rev-vdW-DF2 gives Ru(PF3) adsorbed on the Al-terminated RuAl(100) surface a nearest surface Al distance from adsorbate Ru of 2.46 Å, a shortest Ru_ads–Ru_surf distance of 2.92 Å, a Ru–P bond length in the adsorbate of 2.20 Å and a F–P bond length in the adsorbate of 1.60 Å.